Sr2AsF (R-3m) / PBEsol (remark: without LO-TO splitting) / top optical phonon: 188 cm⁻¹